First-principles data

At the r²SCAN level, a (100)-oriented slab of MnSiSr (thickness ≈ 10 Å, indices referred to the ordered cell, La substituted for the outermost Sr) shows an electronic density of states near the Fermi level (within about 0.2 eV) of 0.559 states/eV per atom, a spin polarisation near the Fermi level of -38.39 % and a largest local magnetic moment (spin contribution) of 2.521 μ_B.
According to r²SCAN+SOC, the (11-20) surface of Mg3Pd in P63/mmc, no. 194 (11.5 Å thin film) (remark: doubtful) has an electronic density of states near the Fermi level (within about 0.2 eV) of 0.499 states/eV per atom.
According to DFT-LDA, MgSrZn in P4/nmm, no. 129 has an electronic density of states near the Fermi level (within about 0.2 eV) of 0.709 states/eV per atom.
According to HSE, a (110)-oriented slab of Cu5Mg (roughly 10 Å in thickness, corresponding to a {311} face of the cubic parent) has an electronic density of states near the Fermi level (within about 0.2 eV) of 0.261 states/eV per atom.